Simulation summary

Calculations on K2Li2ZrSe4 (C2/m) with HSE yield a density ρ of 3.759 g/cc, a mean nearest-neighbour distance of 2.694 Å, a unit cell dimension a of 15.00 Å, a b of 4.049 Å, a unit cell dimension c of 7.735 Å and a conventional unit cell angle β of 110.2 degrees. Calculations on tetragonal Ta₃Cr₅ (P4/mmm) with r²SCAN yield a density ρ of 12.03 g/cc, a mean nearest-neighbour distance of 2.572 Å, a unit cell dimension a of 3.011 Å, a unit cell dimension c of 12.23 Å and a ⟨dNN⟩ (Ta site, 8-fold coordination) of 2.663 Å. With r²SCAN, we obtain for tetragonal AgCoPd₂As₂ (P4̄m2) a density ρ of 9.328 g/cc, a mean nearest-neighbour distance of 2.510 Å, a unit cell dimension a of 3.838 Å, a unit cell dimension c of 6.398 Å and a ⟨dNN⟩ (Ag site, 12-fold coordination) of 2.738 Å. Calculations on cubic MgPbF₆ (Fm3̄m) with r²SCAN yield a density ρ of 4.354 g/cc, a mean nearest-neighbour distance of 1.988 Å, a unit cell dimension a of 8.078 Å and a ⟨dNN⟩ (Pb site, 6-fold coordination) of 2.062 Å.